DFT results

When AuSbTe (C2/c, #15) is calculated with r2SCAN+rVV10, the magnetic moment is 0.00 μB per atom.

We ran Boltzmann equation in r2SCAN+rVV10 on diantimony triselenide (R-3m, #166) and found that its mean width of the phonons, as a share of their frequency, at 300 K by the Boltzmann equation in r2SCAN is 11.10 %.

When the (10-1) surface of Sc6SeS5 (C2/m) is calculated with DFT (r2SCAN), the surface energy is 0.61 J/m².

When CdCN2 (R-3m) is calculated with r2SCANh, the computed least direct gap is 3.52 eV, the computed band gap with spin-orbit coupling is 3.51 eV, the density is 4.81 g/cm³ and the energy above competing phases is -11 meV/atom.

We ran hybrid DFT (HSE06) on AgMg2GaTe4 (I-42m) and found that its computed band gap is 2.13 eV.

We ran DFT (r2SCAN) on the niobium vanadium carbide Nb₂VC₂ (C2/c, #15) and found that its volume is 12.3 Å³ per atom.

We ran DFT (r2SCAN) on B₂BaO₅Zn (C2, #5) and found that its magnetic moment is 0.00 μB per atom.

When intermetallic MnCoGa (I4mm, #107) is calculated with DFT (r2SCAN), the magnetic moment is 1.67 μB per atom.

We ran the Boltzmann equation for a metal (r2SCAN, scaled by Ziman's formula, with PBEsol's spin-orbit correction) on the bismuth scandium telluride BiSc₄Te₃ (P-6m2, #187) (spin-orbit: if heavy) and found that its phonon-limited resistivity at 77 K by Ziman's formula in r2SCAN, with any correction for spin-orbit coupling is 5.89 μΩ cm.

We ran PBE0 on TlCl (Pm-3m) and found that its electronic permittivity is 4.60, its lowest optical vibration at Γ is 27 cm⁻¹ and its highest vibration at Γ, with the longitudinal shift is 156 cm⁻¹. As measured, TlCl (Pm-3m) has an electronic permittivity of 5.1 (table mostly at 300 K).

When Br₆CuS₂ (P-1, #2) is calculated with rev-vdW-DF2, the volume is 27.1 Å³ per atom.

When a (110) slab of BKO₈P₂Sr (Cc, #9) is calculated with DFT (r2SCAN) (remark: may be polar), the surface energy is 0.82 J/m².

We ran strained cells' stresses (r2SCAN+rVV10) on GeLi₂Te₄Tl₂ (Ibam, #72) (temperature: 600, bands: hse06, carriers: electrons, doping: 19) and found that its longitudinal modulus, as AMSET was given it is 31 GPa.

When elemental manganese (Im-3m, #229) is calculated with OFR2, the largest atomic moment is 1.46 μB, the magnetisation is 0.00 T, the size of the spin polarisation at Fermi level is 0.00 % and the lead of parallel spins over the best other order is -44 meV per magnetic atom. When Mn (γ) is measured, the ordered moment is 2.3 μB (for Mn, antiferromagnetic state).

When intermetallic Pd₃Zn₁₀ (Cm, #8) is calculated with r2SCAN, from the optical spectrum, the plasma energy of the free electrons is 4.92 eV.

We ran HSE06 with spin-orbit coupling on the thallium sulfide Tl₃S₂ (Pm, #6) and found that its share of the conduction edge's spins on one axis in HSE06 is 65 %, its spin splitting at the conduction edge in HSE06 is 36 meV, its band gap with spin-orbit coupling in HSE06 is 0.40 eV, its spin splitting at the valence edge in HSE06 is 79 meV, its linear coefficient of the conduction edge's spin splitting in HSE06 is 0.50 eV Å and its overall share of the conduction edge's spins on one axis in HSE06 is 65 %.